CH3NC(CH3)NCH2O adsorbed on Cu(111) by optB88-vdW//rev-vdW-DF2 (remark: the same calculation in rev-vdW-DF2 missed its lab check) => formation energy w.r.t. CH4(g) + NH3(g) + H2O(g) + H2(g) 4.33 eV